RaCu intermetallic (R3̄m) by optB86b-vdW → crystallographic density Dx 6.65 g/cm3, DOS at the Fermi level 0.44 per eV per atom
cubic CsMgPO₄·6H₂O by r²SCAN+U, scaled to measurement → r2SCAN+U-derived photon energy of Mn(II) emission 1.99 eV
Mg₂AlTeI₅ (131) surface (Cm) by r²SCAN+rVV10 → surface energy σ 0.17 J/m²
KNdTe₂ (potassium neodymium telluride) (R3̄m) by DFT-HSE06 (remark: 4f levels left out) → computed band gap 1.86 eV
Ag epilayer grown at 30 monolayers/s on a +2%-strained Ag(100) substrate held at 360 K by PBE hop and exchange barriers with kinetic Monte Carlo → fraction of atoms exchanged into the seed layer 0.0 %
RuSi₃₇ (ruthenium silicide) (R3) by DFT-r2SCAN → computed band gap 1.20 eV
0.12% Sb-doped Ag with 80 nm grains and Σ5(100) twist GBs by PBE saddles and defect formation energies, linear in coverage → activation energy for Ag diffusion at the annealed coverage 0.581 eV
Na₂Zn₃PdCl₁₂ (sodium zinc palladium chloride) (P3̄1m) by DFT-HSE06 → computed band gap 2.94 eV
WO₃ (tungsten oxide) (P2₁/c) by r²SCAN+rVV10 → crystallographic density Dx 7.56 g/cm3, signed distance to the hull of all other phases (positive above) -56 meV/atom, E_coh per atom 6.57 eV per atom; vs lab value: WO3 (triclinic, P-1): density = 7.16 g/cm³, cohesive energy = 6.3084 eV per atom (0 K)
Tl2PdCl4 (P4/mmm) by r²SCAN+rVV10 → magnetic moment 0.00 μ_B/atom
Rb₄MgHgF₈ (rubidium magnesium mercury fluoride) (Cmmm) by r²SCAN+rVV10 → magnetic moment 0.00 μ_B/atom
CsMo2As2 (I4/mmm), no spin by r²SCAN+rVV10 → ΔHf -0.39 eV per atom